DFT results

HSE06 hybrid DFT run on Pb2Mg2SeSTe2 (Pm, #6) finished: calculated smallest direct gap = 1.309 eV